First-principles data

GeNb in Immm was studied in r2SCAN, where its cell volume per atom equals 17.6 Å^3/atom. C2N2O in Pbca was studied in r²SCAN+D3(BJ), where its theoretical density equals 1.559 g/cm3, its nearest-neighbor distance averaged over all atoms equals 1.183 Å, its a equals 6.563 Å, its lattice parameter b equals 12.15 Å, its lattice constant c equals 7.267 Å and its mean O-site bond distance (CN = 2) equals 1.302 Å. AlAsO4 in C2221 (under biaxial strain of -1% in the (001) plane) was studied in HSE06, where its distance from O to its farthest first-shell neighbor equals 1.745 Å. Cl6CsRuTl in F-43m was studied in TM, where its total magnetic moment per atom equals 0.22 μ_B/atom.